Simulation summary

Within PBEsol on rescaled r2SCAN geometries, interstitial Cl in Mo3Si [Pm-3n] (under 1 bar of Cl2, if no compound forms) (remark: not checked against measurements) is found to have a log10 of the equilibrium concentration of dissolved Cl in atoms per host atom at 100 °C of -101.9, a log10 of the equilibrium concentration of dissolved Cl in atoms per host atom at 400 °C of -58.5 and a log10 of the equilibrium concentration of dissolved Cl in atoms per host atom at 800 °C of -38.3.
Within r2SCAN, an interstitial Cl atom in MoN [Pnma] (Cl takes a site of N and pushes that atom out, under 1 bar each of HCl and H2, if no compound forms) (remark: not checked against measurements; the defect's cell may have distorted, which slightly raises its energy; the small cell strains the interstitial, raising its energy) is found to have a log10 of the equilibrium concentration of dissolved Cl in atoms per host atom at 100 °C of -96.5, a log10 of the equilibrium concentration of dissolved Cl in atoms per host atom at 400 °C of -55.9 and a log10 of the equilibrium concentration of dissolved Cl in atoms per host atom at 800 °C of -37.0.
Within r2SCAN+rVV10 on rescaled r2SCAN geometries, an interstitial Cl atom in TiSi₂ [Cmcm] (under 1 bar each of HCl and H2, if no compound forms) (remark: not checked against measurements) is found to have a log10 of the equilibrium concentration of dissolved Cl in atoms per host atom at 100 °C of -98.3, a log10 of the equilibrium concentration of dissolved Cl in atoms per host atom at 400 °C of -57.0 and a log10 of the equilibrium concentration of dissolved Cl in atoms per host atom at 800 °C of -37.8.